Formula & Space group & System & Theory & Remark & Result \\
\hline
unsupported (001) thin film of β-phase (C2/m) Ga₂O₃ with a thickness of 6 cation layers & - & indexed on a 12.2 × 3.0 × 5.8 Å cell, 2×1 cell, with 2 × (O replaced by NH) on each face per 37 Å² cell & r2SCAN+rVV10 & not checked against measurements & effective coordination number in cation layer 1 from the surface, averaged over both faces 4.3 \\
cubic diamond (C) & - & O(C)–O(C) pair, charge -1, spin 1/2, about Cs symmetry, nucleus: C with 3 C at 1.48 to 1.49 Å, with the most spin & DD-PBE0 on HSE06 geometries & - & isotropic ¹³C hyperfine coupling constant 170 MHz; ¹³C anisotropic hyperfine parameter b (A∥ = a + 2b) 70.2 MHz; N↑ − N↓ in the atom's Voronoi cell 0.593 electrons \\
wurtzite BeO & - & B(O) center, charge -3, no free-carrier scattering, 1e20 defects/cm³ & PBEsol (partly with r2SCAN force constants) + T-matrix and Boltzmann transport & the same calculation in r2SCAN missed its lab check on dopants that give free carriers; the defect's scattering is probably a little low & in-plane (⊥ c) lattice thermal conductivity at room temperature 145 W/(m·K); c-axis lattice thermal conductivity κL at room temperature 144 W/(m·K) \\
CO adsorbed on AlN(101̄0) with one OH on each top Al and one H on each top N & - & coverage 1.08 per nm², intact & r2SCAN+rVV10 & the surface is metastable, as it has a lower form & deformation energy of the surface 0.01 eV; adsorbate preparation energy 0.00 eV; interaction energy between the deformed adsorbate and the deformed surface -0.21 eV; Ec^nl contribution to E_ads -0.11 eV; zero-point energy change upon adsorption (ΔZPE) 0.02 eV; maximum adsorbate vibrational wavenumber (harmonic approximation) 2191 cm⁻¹ \\
AlH(CH₃)₂* → AlH(CH₃)* + CH₃* step on a mixed Al/Ni-terminated NiAl(110) slab carrying 2.4 co-adsorbed Cp per nm² & - & 1.64 nm² cell & optB88-vdW//rev-vdW-DF2 & the same calculation in rev-vdW-DF2 missed its lab check on clean surfaces' barriers; the search may have missed a lower arrangement of the layer; the clean surface's cell may differ in width & ΔETS relative to the clean surface (gas-phase reference for both) 0.23 eV \\
a 2-atom Re cluster on monolayer 1T-HfS2 & - & lowest flat-lying form & r2SCAN+rVV10 & its magnetic state differs between methods; the flat form isn't level & minimum intra-cluster Re-Re bond length 2.47 Å; shortest distance to a surface S atom 2.29 Å; Bader net charge on the supported cluster (positive = electron-deficient) 0.69 e; Hirshfeld-partitioned net spin moment on the supported cluster 3.1 Bohr magnetons; energy to detach the cluster from the support with its shape held frozen (positive if bound) 5.17 eV \\
gaseous GaCl(NMe3) & - & name: chloro(trimethylamine)gallium & binary-encounter-Bethe (BEB) theory on G0W0 levels//ωB97X-D3(BJ) & this method missed its lab check & total electron ionization (EI) cross-section maximum 18.7 Å² \\
unpassivated germanium (100) in the p(2×2) tilted-dimer structure & - & surface Ge atom (bonded to 3 Ge, and to N of the adsorbate; 0.7 Å below the adsorbate-free surface's top heavy atom) beside intact adsorbed NH3, coverage 0.78 per nm² & HSE06 ΔSCF on r2SCAN+rVV10 geometries & a 3p hole stands in for the 3d one & Ge 3d5/2 BE (vs. E_vac of the adsorbate-free surface, one-point calibration to experiment) 34.31 eV; ΔEB(Ge 3d5/2) relative to the substrate line 0.49 eV \\
zinc-blende AlP & F4̄3m & Agᵢ center & HSE06 & - & Ag–P nearest-neighbour bond length for charge +1 2.45 Å \\
hexagonal BN & - & C(N)–Hᵢ pair, at the measured lattice, charge 0, atom: C with 1 H at 1.11 Å and 3 B at 1.52 Å, part of the defect & r²SCAN & - & QTAIM atomic charge of C in the ground state -2.02 e \\
clean GaN(101̄0) & - & O atom (bonded to H and C; donating an H bond to N) of intact adsorbed hexafluoroacetylacetone (enol), coverage 1.01 per nm² & r2SCAN on r2SCAN+rVV10 geometries & at best metastable, as a reacted form is lower & Q_Bader of O (ground state) -1.23 e; net Bader charge of the core-ionized oxygen atom, core-hole charge included -0.72 e; increase in the adsorbate's Bader electron population with the core hole (an overestimate of the charge transfer) 0.34 \\
amorphous In-Ga-O with In:Ga = 1:5 & - & O atom (bonded to 1 In and 3 Ga; 2.37 Å from the defect) at interstitial H (charge -1; as H on metal; nearest metals Ga at 1.7 Å, In at 1.8 Å, Ga at 2.3 Å, In at 2.8 Å and Ga at 3.6 Å) & HSE06 on r2SCAN geometries & such values missed their lab check; a learned potential made the glass; usually not the lowest form at this charge & NQCC C_Q for ¹⁷O 2.88 MHz \\
decomposition of SiCl₂F₂* to SiCl₂F* + F* on Ru/Si-terminated RuSi(110) in the CsCl structure type, preloaded with 12.3 F/nm² & - & 0.97 nm² cell & rev-vdW-DF2 & this method missed its lab check on clean surfaces' barriers; the surface itself rearranges; the layer rearranges into a lower form than its reference; the layer has a lower arrangement that the search missed; counts from the reactant's rearranged layer; may include a further rebuilding of the surface; only an estimate, as no saddle converged & reaction barrier measured from the adsorbed reactant 2.25 eV \\
intermediate complex in the ligand exchange In(CH₃)Cl₂ + Al(CH₃)₃ → In(CH₃)₂Cl + Al(CH₃)₂Cl in the gas phase & - & singlet, with both the old and the new bonds & PBE0-D3(BJ)//ωB97X-D3(BJ) & not checked against measurements & ΔH(298 K) relative to separated reactants -97.3 kJ/mol \\
amorphous In-Ga-Zn oxide (In:Ga:Zn = 1:4:1) & - & Ga atom (bonded to 5 O; 2.87 Å from the defect) at interstitial H (charge -1; as H on metal; nearest metals Zn at 1.8 Å, In at 1.9 Å, Ga at 2.9 Å, Zn at 2.9 Å and In at 3.1 Å) & r²SCAN & such values missed their lab check; a learned potential made the glass; usually not the lowest form at this charge & ⁷¹Ga QCC (C_Q) 21.8 MHz; η (EFG) 0.42 \\
4H-SiC & - & C(Si)–V(Si) pair, 4H polytype, charge -2, Cs symmetry, local vibrational mode: the 2nd highest of 4 found about its light atoms, mostly of atoms other than the defect's C, in a phonon gap & r²SCAN & its lab check passed, but had no case like this; the ground state's spin is unsure; further local modes may be missing & harmonic vibrational wavenumber 697 cm⁻¹; harmonic wavenumber ν̃ with the defect's carbon-12 atom replaced by carbon-13 696 cm⁻¹ \\
amorphous InGaZnO4 & - & Zn atom (bonded to 4 O; 3.84 Å from the defect) at an O vacancy (charge +2; the missing O was bonded to 1 In, 1 Ga and 2 Zn; nearest metals Zn at 2.2 Å, Zn at 2.4 Å, Ga at 2.5 Å, In at 2.6 Å and Ga at 3.5 Å) & r²SCAN & such values missed their lab check; a learned potential made the glass & C_Q(⁶⁷Zn) -21.0 MHz; η (EFG) 0.72 \\
excess Al atom in non-crystalline La₂Hf₂O₇ & - & mean over cells' lowest sites & r²SCAN & not checked against measurements; a learned potential made the glass; charge or spin leaves the guest in some cells; a charge between them is left out, as it didn't stay on the guest & E(+/3+) - E_VBM 3.58 eV \\
zinc-blende ZnSe & F-43m & Cu on Zn's site, net spin 1 μB at charge 0 and 0 μB at charge -1 & r²SCAN & such energies were too low in their lab check & vertical transition energy for radiative electron capture, initial charge state 0 1.24 eV; vertical photoionisation energy for electron release from charge state -1 1.51 eV; Eem^vert (h⁺ capture, initial q = -1) 0.36 eV; vertical hole photoionization energy of the defect in charge state 0 0.64 eV \\
a free-standing (010) film of 6 cation layers cut from polar orthorhombic (Pca21) HfO2 & - & polar axis c, 2×1 cell, bare, doped with 1 Si for Hf per 53 Å² cell, dopants in the outermost cation layer at the face with the higher vacuum level before doping & one-shot HSE06 on r2SCAN+rVV10 orbitals and geometries & not checked against measurements; the k-mesh can miss a band edge & IE at the face with the higher vacuum level in the undoped film 8.75 eV; IE on the side of the slab with the lower vacuum level before doping 8.89 eV; electron affinity at the face with the higher vacuum level before doping 3.18 eV; electron affinity at the face with the lower vacuum level before doping 3.32 eV; computed band gap (counting any surface states) 5.58 eV \\
MoSi2 & I4/mmm & free-standing 1.19 nm thick (101) film, 12 atomic layers, both faces Si-terminated and cut 0.99 Å above the next Mo layer, with 7.4 F atoms/nm² adsorbed in an ordered layer on the top face, 300 K, current along [1-1-1] & r²SCAN & not checked against measurements & ballistic electrical conductance per unit transverse length 3.54 G₀/nm; Sharvin conductance per unit cross section GSh/A 0.231 ×10¹⁵ S/m²; specific ballistic conductance (G/A) divided by its bulk value 1.71; (σ/τ)/(σ/τ)_bulk at equal constant τ 0.928; ballistic conductance ratio G/G_clean (same crystallographic direction) 0.567 \\
zinc-blende GaAs & F4̄3m & O(As)–Hᵢ pair, charge +1, spin 1/2, about Cs symmetry & HSE06 & this charge is never the stable one & summed spin population Σρ(As) 0.25 electrons; summed spin population Σρ(Ga) 0.46 electrons; summed spin population Σρ(H) 0.23 electrons; summed spin population Σρ(O) 0.06 electrons \\
amorphous SiO₂ sandwiched between Ru(0001) electrodes with 1.1 additional O atoms/nm² & - & Si atom (bonded to 3 O at 1.61 to 1.67 Å and 1 Si at 2.51 Å; 1.2 Å from the defect's centre; 3.5 Å into the amorphous SiO2 from the electrode's outer plane) at an O vacancy (3.8 Å into the amorphous SiO2 from the electrode's outer plane) in a stack & LAK ΔSCF on r2SCAN geometries & atoms' shifts narrowly missed their lab check; one small model of the interface; the oxide's binding energies are probably too high & Si 2p core-electron binding energy (CEBE) from the Fermi level, with one-line calibration to experiment 102.18 eV \\
aqueous [Bi(C2H7O7P2)(H2O)7]²⁺ & - & dodecahedral, singlet, ligand bound by 1 phosphoryl O, protonated at alcohol O and phosphoryl O ×3; ligand, in any protonation state: 1-hydroxyethane-1,1-diphosphonate & B3LYP-D4/C-PCM with 12 explicit outer waters & - & mean Bi–O_phosphoryl distance 2.356 Å; mean bond length ⟨Bi–Ow⟩ 2.566 Å; number of hydrogen bonds donated to outer-sphere water molecules 12; number of H-bonds accepted by the solute from the outer waters 6 \\